optB88-vdW//rev-vdW-DF2 predicts that H2O* on Ir(111) with C5H5 preadsorbed at 1.9 nm⁻² (surface cell area 1.61 nm²) (remark: the same calculation in rev-vdW-DF2 missed its lab check on clean surfaces; the layer rearranges into a lower form than its reference) has an adsorption energy ΔE_ads (exothermic negative) of -0.41 eV. LAK on r²SCAN geometries gives an O atom (bonded to 3 In; 3.42 Å from the defect) at an O vacancy (charge +2; the missing O was bonded to 4 In; nearest metals In at 2.3 Å, In at 2.7 Å, In at 2.7 Å, In at 2.9 Å and In at 3.5 Å) in a-InZnO (In:Zn = 5:1) (remark: such values missed their lab check; a learned potential made the glass; includes a lasting rearrangement of the glass) a C_Q(¹⁷O) of 4.67 MHz. rev-vdW-DF2 gives the saddle point for S diffusing into ferromagnetic Ni(100) (S coverage 1.8 nm⁻², path between the lowest-energy surface site and the lowest-energy site at 2.15–4.3 Å depth) (remark: the saddle leads to a state with a displaced host atom) a perpendicular height of sulfur measured from the outermost atoms of the clean surface of -2.36 angstrom, a r(S–nearest Ni) of 2.05 angstrom, a net charge on sulfur (Bader partitioning) of -0.48 e and a Δm_tot of the slab of -2.1 Bohr magnetons. RPBE//r²SCAN+rVV10 gives the reaction Hf(py)* + pyridine(g) → Hf(py)2* (py = pyridine) at a top Hf atom (originally bonded to 6 F) on non-crystalline HfOF2 (1.39 nm² surface cell) (remark: not checked against measurements; a state may be metastable; one site of one small amorphous model) a reaction energy ΔE for taking up the ligand of 0.20 eV. r²SCAN gives an In atom (neighbours O at 2.01, 2.05, 2.07 and 2.08 Å; nearest metal Ga at 3.16 Å; 3.41 Å from the defect) at an O vacancy holding one H (charge 0; as H on metal; the missing O was bonded to 3 Ga; nearest metals Ga at 1.8 Å, Ga at 2.1 Å, Ga at 2.3 Å, Zn at 2.8 Å and Ga at 3.1 Å) in amorphous In-Ga-Zn oxide (In:Ga:Zn = 1:4:1) (remark: a learned potential made the glass; this form is never the stable one in HSE06) a site-projected s spin magnetisation (PAW sphere) of 0.004 electrons, an atomic p spin population (PAW sphere) of 0.001 electrons and a d contribution to the atomic spin moment inside the PAW sphere of 0.000 electrons. r²SCAN+rVV10 gives the reaction Hf(NMe3)* + 4 F* → Hf vacancy + HfF4(NMe3)(g) at a top Hf atom (originally bonded to 6 F; already out on the surface, 6.3 Å from its lattice site) on F-terminated m-HfO2(-111) (18.3 F nm⁻²) (1.31 nm² supercell with the surface rebuilt) (remark: not checked against measurements; the surface has many rebuilt forms, and lower ones may exist; the surface is metastable, as it has a lower form) a desorption energy (E_des) of the etch product of 3.28 eV. r²SCAN gives substitutional Sn at the Σ9 (221)[1-10] symmetric tilt grain boundary of fcc Au (GB area per Sn atom 0.51 nm², pulled perpendicular to the GB at 0 K with Poisson contraction suppressed, GBs spaced 13 Å apart in a 76-site bicrystal of minimum transverse size 5.8 Å) (remark: not checked against measurements; too small to tell from the scatter between runs) a change in ideal tensile strength relative to the clean grain boundary of -2.5 %. r²SCAN+rVV10 gives an isolated slab with 6 metal-atom layers built from bulk ferroelectric Pca21 HfO2 in the (010) orientation (polar axis c, 2×1 cell, bare, doped with 1 Si for Hf per 53 Å² cell, dopants in the second cation layer at the face with the higher vacuum level before doping) (remark: not checked against measurements) a Si dopant formation energy with α-cristobalite as the source and m-HfO2 as the sink of 0.570 eV per Si and a dopant-induced change in the vacuum energy difference across the slab (surface with higher E_vac before doping minus the opposite surface) of -0.28 eV. HSE06 predicts that Ca on Al's site next to Ge on Al's site in alpha-Al2O3 (R-3c) (charge +1, spin 1/2, about C1 symmetry, nucleus: Ge with 6 O at 1.88 to 1.92 Å, part of the defect, 5.3 Å from the atom with the most spin) (remark: the isotropic part lacks core polarization) has a ⁷³Ge hyperfine principal value A1 (ordered by increasing magnitude) of 0.06 MHz, a germanium-73 hyperfine tensor eigenvalue with the middle absolute value of 0.14 MHz and a largest-magnitude principal value of the ⁷³Ge hyperfine tensor of 0.14 MHz. PW6B95-D3(BJ)//ωB97X-D3(BJ) gives the reactant complex of the gas-phase ligand exchange NbI5 + Al(C2H5)3 → Nb(C2H5)I4 + Al(C2H5)2I (singlet) (remark: not checked against measurements) a H(298 K) − ΣH(free reactants, 298 K) of -55.0 kJ/mol. r²SCAN on r²SCAN+rVV10 geometries predicts that a surface O atom (bonded to Si, and to B of the adsorbate; 0.3 Å below the adsorbate-free surface's top heavy atom) beside the adsorbed product of the step O-H* + B(OEt)3 → O-B(OEt)2* + EtOH on hydroxylated α-cristobalite SiO2(101) (single silanols, 4.9 OH/nm²) (surface coverage 0.61 nm⁻²) (remark: the product may have lower forms) has a ground-state q_Bader(O) of -1.62 e and a final-state partial charge on O from Bader analysis, including the charge of the core hole of -0.91 e. r²SCAN predicts that a Ga atom (bonded to 4 O; to 5 O without the defect; 2.42 Å from the defect) at an O vacancy (charge +2; the missing O was bonded to 3 In and 1 Ga; nearest metals In at 2.3 Å, In at 2.4 Å, Ga at 2.4 Å, In at 2.5 Å and Ga at 3.7 Å) in amorphous mixed oxide of indium, gallium and zinc in the atomic proportions 3:2:1 (remark: such values missed their lab check; a learned potential made the glass) has a ⁷¹Ga quadrupolar coupling constant C_Q of 17.5 MHz and an electric field gradient asymmetry parameter of 0.62. HISS predicts that the (Ga_As + V_As) complex in zinc-blende GaAs (F-43m) (total magnetic moment 1 μB for q = -2 and 0 μB for q = -3, metastable configuration at q = -2) (remark: one charge is never the lowest (negative U); the same atoms are lower as another defect) has a ΔQ (-2/-3) of 2.82 amu^½ Å and a maximum displacement of any atom between the q = -2 and q = -3 geometries of 0.15 angstrom. HSE06 predicts that Ba_Sr in Aurivillius-phase Ta2Bi2SrO9 (Cmc2_1) (remark: this charge state isn't settled) has a nearest-neighbour Ba–O distance, charge state +2 of 2.60 angstrom and a magnitude of the Ba displacement from its lattice site for defect charge +2 of 0.08 angstrom. ωB97X-V predicts that the post-reaction complex for the gas-phase ligand metathesis WOF4 + Ga(CH3)3 → WO(CH3)F3 + Ga(CH3)2F (spin singlet) has a r_Ga–F (bond formed during the reaction) of 1.94 angstrom and a MBO of the Ga–F bond that forms in the reaction of 0.49. HSE06 on r²SCAN geometries predicts that an O atom (neighbours Ga at 1.85 Å (which has 4 O), Ga at 2.08 Å (5 O), In at 2.12 Å (5 O); 2.16 Å from the defect) at an O vacancy (charge +2; the missing O was bonded to 1 In and 3 Ga; nearest metals In at 2.0 Å, Ga at 2.3 Å, Ga at 2.3 Å, Ga at 2.6 Å and Ga at 3.4 Å) in amorphous mixed oxide of indium, gallium and zinc in the atomic proportions 1:2:1 (remark: such values missed their lab check; a learned potential made the glass; includes a lasting rearrangement of the glass) has a C_Q(¹⁷O) of 4.75 MHz and an electric field gradient asymmetry parameter of 0.43. LDA on r²SCAN+rVV10 geometries gives an M-phase (P21/c) Hf0.5Zr0.5O2 (001) film with 6 layers of metal ions and vacuum on both sides (Hf and Zr on alternating planes, 2×1 lateral cell, bare faces, 2 Y_Hf + 1 V_O in each 53 Å² cell, dopants at the film centre) (remark: not checked against measurements) an E_sol vs. Y2O3 (bixbyite, consumed) and HfO2 (monoclinic, released) of 0.471 eV per Y. optB86b-vdW on r²SCAN geometries predicts that rhenium impurity atoms dissolved in Ta4N5 (I4/m) (element-rich limits at μi = μi(pure element) or where a vacancy formation energy reaches zero, other compounds neglected) (remark: not checked against measurements; this route is in doubt) has an equilibrium Ea for interstitial diffusion from the ground-state site, Ta-rich of 4.91 eV and an equilibrium Ea for interstitial diffusion from the ground-state site, N-rich of 7.46 eV. r²SCAN predicts that an O atom (bonded to 4 Zn at 1.97 to 2.03 Å) in a-InZnO (In:Zn = 1:2) (melt-quench model no. 4, without defects) (remark: such values missed their lab check; a learned potential made the glass) has a C_Q(¹⁷O) of -2.30 MHz and an electric field gradient asymmetry parameter of 0.71. HSE06 predicts that the (Ca_Y + Hf_Y) complex in bixbyite Y2O3 (charge -1, spin 1/2, on the Y site with 6 O at a mean 2.28 Å and the Y site with 6 O at a mean 2.28 Å, about C1 symmetry, nucleus: Ca with 6 O at 2.35 to 2.46 Å, part of the defect, 5.4 Å from the atom with the most spin) has a CQ(⁴³Ca) of -4.25 MHz, an asymmetry parameter η of 0.20 and a net spin within the atom's Voronoi cell of 0.000 electrons. r²SCAN gives Be_Si at the C core of the 90° Shockley partial dislocation in SiC (F-43m) (Burgers vector 1/6⟨112⟩, line along ⟨110⟩, glide plane (111), core structure: glide set, with the double-period reconstruction, one defect per 12.3 Å of line) (remark: not checked against measurements) a 0/-1 charge-state transition energy at the dislocation core, referenced to the bulk valence band edge of 0.81 eV, a -1/-2 charge-state transition energy at the dislocation core, referenced to the bulk valence band edge of 1.67 eV, a 0/-1 charge-state transition energy in the bulk crystal, away from the dislocation, referenced to the bulk valence band edge of 0.18 eV and a -1/-2 charge-state transition energy in the bulk crystal, away from the dislocation, referenced to the bulk valence band edge of 0.92 eV. LAK on r²SCAN geometries predicts that an O atom (bonded to 3 In; 2.98 Å from the defect) at an O vacancy with one H 2.0 Å away (charge -1; as H on metal; the missing O was bonded to 1 In, 1 Ga and 1 Zn; the metals nearest to the vacant site are Zn at 1.6 Å, Ga at 1.7 Å, In at 2.3 Å, Zn at 3.4 Å and In at 3.4 Å) in amorphous mixed oxide of indium, gallium and zinc in the atomic proportions 5:1:6 (remark: such values missed their lab check; a learned potential made the glass; it may ionize in a larger cell; metals trap two of the electrons, and in HSE06 such forms are almost never as stable as charge +1; the sign means little, as η is near 1) has a C_Q(¹⁷O) of 3.04 MHz. RPBE on rescaled r²SCAN geometries predicts that a freestanding [001]-oriented nanowire, 0.98 nm in diameter, of AlCu3 (Pmmn) (28 atoms per axial period (Al7Cu21), b longer than a, at 300 K, conduction along the wire axis) (remark: not checked against measurements; very sensitive to the Fermi level) has a ballistic conductance at E − EF = -0.2 eV of 6.41 G₀, a ballistic conductance at E − EF = -0.1 eV of 7.94 G₀, a ballistic conductance at E − EF = +0.1 eV of 6.27 G₀ and a ballistic conductance at E − EF = +0.2 eV of 6.50 G₀. PBE0-D3(BJ)//ωB97X-D3(BJ) gives the gas-phase dissociative electron attachment e⁻ + MoCl4(NCMe) → MoCl3(NCMe)⁻ (rearranged) + Cl (NCMe: acetonitrile) (remark: not checked against measurements) a thermodynamic threshold energy at 0 K of 0.89 eV. r²SCAN+rVV10 predicts that a surface Ru atom (bonded to 9 Ru, and to O and C of the adsorbate; level with the adsorbate-free surface's top heavy atom; one of 4 alike) beside intact adsorbed dicobalt hexacarbonyl tert-butylacetylene on adsorbate-free Ru(0001) (surface coverage 0.63 nm⁻²) (remark: partly dissociated, with a bond stretched by over 18%) has a minimum bond distance r_min(Ru–Ru) of 2.56 angstrom, an upper end of the Ru–Ru bond-length range of 2.77 angstrom, a distance from surface Ru to the bonded O atom of the adsorbate of 2.15 angstrom and a distance from surface Ru to the bonded C atom of the adsorbate of 2.16 angstrom. binary-encounter-Bethe (BEB) theory on G0W0 levels//ωB97X-D3(BJ) predicts that gaseous SiF2(NEt2) (name: (diethylamido)difluorosilicon) (remark: not checked against measurements) has an E(σ_max) for electron-impact ionization of 82 eV. r²SCAN on HSE06 geometries predicts that the (Si_Ga + V_P) complex in cubic GaP (charge +1, spin 1/2, about Cs symmetry, nucleus: Ga with 4 P at 2.36 to 2.37 Å, 7.66 Å from the atom with the most spin, mean of 2 alike) (remark: this charge is never the stable one; the isotropic part lacks core polarization; in a test radical the isotropic part was over 25% off the all-electron value) has an A_iso(⁶⁹Ga) of 35.9 MHz and a b(⁶⁹Ga) (axial hf term, A∥ = a + 2b) of 2.82 MHz. HSE06 ΔSCF on r²SCAN+rVV10 geometries predicts that a surface Ga atom (bonded to 3 O, and to Cl of the adsorbate; level with the adsorbate-free surface's top heavy atom) beside reacted BCl3 (split into BCl2 (on Ga and O) and Cl (on Ga)) on pristine β-Ga2O3(010) (surface coverage 0.73 nm⁻²) (remark: its lab check passed, but had no case like this; the surface is metastable, as it has a lower form; other products may be lower) has a Ga 2p3/2 BE shift from the substrate signal of 1.09 eV. r²SCAN+rVV10 gives 5-atom Mg cluster on clean Si(100), p(2×2) asymmetric-dimer reconstruction (most stable configuration found, no reaction with the surface) (remark: this method missed its lab check; may include a change of the surface itself; an atom lies within the surface) a reaction energy for cluster(N) → cluster(N−1) + isolated adatom, all adsorbed of -0.14 eV. G0W0@ωB97X-D3(BJ)//ωB97X-D3(BJ) gives gaseous CH2FCH=CH2 (name: 3-fluoropropene) a binding energy of occupied level 1, counted from the highest, with levels of like energy grouped of 10.3 eV, a binding energy of occupied level 2, counted from the highest, with levels of like energy grouped of 12.8 eV, a binding energy of occupied level 3, counted from the highest, with levels of like energy grouped of 13.5 eV, a binding energy of occupied level 4, counted from the highest, with levels of like energy grouped of 14.0 eV, a binding energy of occupied level 5, counted from the highest, with levels of like energy grouped of 15.2 eV and a binding energy of occupied level 6, counted from the highest, with levels of like energy grouped of 16.8 eV. r²SCAN+rVV10 gives Mn_i in ordered Mg0.5Zn0.5Se (P-4m2) (chemically ordered alloy) a Bader charge on Mn for defect charge state q = +2 of 1.07 e, a Bader charge on Mn for defect charge state q = +1 of 0.85 e and a Bader charge on Mn for defect charge state q = 0 of 0.65 e. PBEsol gives a freestanding 1.7 nm thick membrane with (10-10) surface orientation, made of Co (P6_3/mmc) (16 atomic layers thick, Co termination on both sides, each cut 0.71 Å above the adjacent plane, at 300 K, current ∥ [1-210], atomic-sphere projection) a G_layer/G_total (ballistic, layer 7 from the top) of 5.9 % and a G_layer/G_total (ballistic, layer 8 from the top) of 6.2 %.